First-principles data

Compound; Space group; System; Functional; Remark; Result; experiment
CsHBr2; I4/mcm; applied [110]–[001] shear of +0.75%; DFT-HSE06; doubtful; hole effective mass mh* harmonically averaged over directions 1.429 m₀; -
ilmenite-type NbLiO3; R-3; +0.75% strain applied along the [1-100] axis; DFT-HSE06; doubtful; hole effective mass mh* harmonically averaged over directions 1.688 m₀; -
La2SiO5; C2/c; +3% biaxial strain in the (001) plane; DFT-PBEsol; doubtful; hole effective mass mh* harmonically averaged over directions 2.418 m₀; -
CdSe; R-3m; -; GLLB-SC; -; hole effective mass mh* harmonically averaged over directions 0.363 m₀; CdSe (P63mc): hole mass = 0.6 m_e (density-of-states)
BrF5; Cmc21; -; r2SCAN+D3(BJ); doubtful: two programs disagree under rev-vdW-DF2; hole effective mass mh* harmonically averaged over directions 1.862 m₀; -
ordered SrSi0.5Ge0.5H6; R-3m; (0001) plane strained biaxially by -1.2%; GLLB-SC; doubtful; hole effective mass mh* harmonically averaged over directions 1.016 m₀; -
K4F3Br; Pmmm; -; vdW-DF-cx; doubtful; hole effective mass mh* harmonically averaged over directions 1.473 m₀; -
SnHgZn2S4; I-42m; -3% biaxial strain in the (001) plane; WC; -; hole effective mass mh* harmonically averaged over directions 1.202 m₀; -
CsInBr3; R-3; -; DFT (LDA); -; hole effective mass mh* harmonically averaged over directions 0.510 m₀; -
AlGaSTeSe; P1; (100) plane strained biaxially by -0.5%; rSCAN; -; "hole effective mass mh* harmonically averaged over directions 0.666 m₀; total energy per atom referenced to zero strain 0.450 meV/atom; average in-plane normal stress (+ tensile, − compressive) -0.400 GPa"; -
rock salt CaO; Fm-3m; -; DFT-r2SCAN; -; hole effective mass mh* harmonically averaged over directions 0.881 m₀; -
CdBaNaSb; F-43m; -; mBJ; doubtful; hole effective mass mh* harmonically averaged over directions 0.376 m₀; -
PSF3; Pmn21; -; GLLB-SC; -; hole effective mass mh* harmonically averaged over directions 2.642 m₀; -
Sn6H16O4P2; P-1; (100) plane strained biaxially by +1.5%; r2SCAN+D3(BJ); -; "hole effective mass mh* harmonically averaged over directions 1.492 m₀; total energy per atom referenced to zero strain 0.453 meV/atom; average in-plane normal stress (+ tensile, − compressive) 0.342 GPa"; -
AlNa2H5; P4/mmm; (110) plane strained biaxially by +2.4%; AM05; -; "hole effective mass mh* harmonically averaged over directions 0.939 m₀; total energy per atom referenced to zero strain 2.176 meV/atom; average in-plane normal stress (+ tensile, − compressive) 1.136 GPa"; -
CdPbSe2; I-42d; -; DFT-PBEsol; -; hole effective mass mh* harmonically averaged over directions 0.813 m₀; -
CrBaPO6; P312; -; DFT-r2SCAN; -; "hole effective mass mh* harmonically averaged over directions 1.629 m₀; VRH shear modulus G 51.26 GPa; E_VRH 135.4 GPa; elastic tensor component C11 266.2 GPa; elastic tensor component C12 132.5 GPa; elastic tensor component C13 60.93 GPa"; -
CsSnF3; R3c; -; DFT (LDA); -; hole effective mass mh* harmonically averaged over directions 1.257 m₀; -
RbSeO2F; P21/m; -; DFT-PBEsol; -; hole effective mass mh* harmonically averaged over directions 3.643 m₀; -
SiTe; Cm; -; rVV10; doubtful: the gap is so narrow that the bands may be inverted; hole effective mass mh* harmonically averaged over directions 0.363 m₀; -
delafossite CuLaO2; -; (11-20) plane strained biaxially by -3%; DFT-r2SCAN; doubtful; hole effective mass mh* harmonically averaged over directions 1.899 m₀; -
SnZn4S3Se2; Imm2; -; WC; -; hole effective mass mh* harmonically averaged over directions 1.260 m₀; -
In4AlP2Sb3; C2; +5.4% shear strain between [001] and [010]; DFT-PBEsol; doubtful: the gap is so narrow that the bands may be inverted; hole effective mass mh* harmonically averaged over directions 0.087 m₀; -
LuCsCl2Br2; R3m; P = 2 GPa; rev-vdW-DF2; doubtful; hole effective mass mh* harmonically averaged over directions 1.303 m₀; -
CO2; P42/mnm; P = 1 GPa; PBEsol+D3; doubtful; hole effective mass mh* harmonically averaged over directions 2.722 m₀; -
SrCd5Se6; C2/m; -; DFT-r2SCAN; doubtful; hole effective mass mh* harmonically averaged over directions 0.474 m₀; -
AgKC2N2; R-3m; -1% strain applied along the [1-100] axis; DFT-r2SCAN; -; "hole effective mass mh* harmonically averaged over directions 2.675 m₀; total energy per atom referenced to zero strain 0.251 meV/atom; uniaxial stress (tension positive) -0.063 GPa"; -
Na3ClI2; Imm2; -; DFT-r2SCAN; doubtful; hole effective mass mh* harmonically averaged over directions 1.972 m₀; -
MoZnO4; I41/a; -; vdW-DF3-opt1; -; hole effective mass mh* harmonically averaged over directions 3.138 m₀; -
C10H10O2S2; C2/c; (010) plane strained biaxially by -0.75%; HSE06+D3; doubtful; hole effective mass mh* harmonically averaged over directions 3.881 m₀; -
SiH4; I-43m; (111) plane strained biaxially by -1.6%; HSE06+D3; doubtful; hole effective mass mh* harmonically averaged over directions 1.386 m₀; -
ordered Ga0.625Al0.375N; R3m; -; DFT-PBEsol; -; hole effective mass mh* harmonically averaged over directions 0.583 m₀; -